When the tetragonal SrHfPt(100) surface in P4/nmm (film thickness 9.3 Å) is calculated with hybrid DFT (HSE06), the work function is 3.00 eV.
When the tetragonal Sc2TiZn3(110) surface in P4/mmm (film thickness 6.9 Å) is calculated with DFT-PBEsol, the work function is 3.99 eV.
We ran DFT-PBEsol on the tetragonal BaSr2Ca3(110) surface in P4/mmm (film thickness 6.5 Å) (remark: doubtful: the cells may differ in a second way, such as a distortion that only some of them made, so their differences needn't come from the stated change) and found that its work function is 2.53 eV.
When the (110) surface of CaLaS2 in P4/mmm (17.2 Å film) is calculated with HISS+SOC, the work function is 1.76 eV.
When the tetragonal Ta5Mo4Pt(110) surface in P4/mmm (film thickness 6.8 Å) is calculated with r2SCAN+SOC, the work function is 4.73 eV.
When a (100)-oriented film of SrMgAg5 (thickness t ≈ 7 Å) is calculated with hybrid DFT (HSE06) (remark: doubtful), the work function is 3.87 eV.
We ran DFT (LDA) on the double perovskite Ca2FeReO6(010) surface (film thickness 8.3 Å) (remark: doubtful) and found that its work function is 4.26 eV.
We ran DFT (LDA) on the tetragonal Sc2PdAg(110) surface in P4/mmm (film thickness 9.4 Å) and found that its work function is 3.71 eV.
We ran vdW-DF3-opt2 on a (111)-oriented film of TaH2 (roughly 10 Å in thickness, outermost H sites occupied by Cl) and found that its work function is 3.80 eV.
When the trigonal Pt2In3(10-10) surface in P-3m1 (film thickness 7.9 Å) is calculated with DFT (r2SCAN), the work function is 4.48 eV.
We ran mBEEF on the orthorhombic TiCoAl(001) surface in Cmcm (film thickness 4.0 Å) and found that its work function is 4.20 eV.
When the point defect V_{Zr}⁰ in a sheet of Hf2ZrS4Se2 (36-atom supercell) is calculated with SCAN, the work function is 6.60 eV.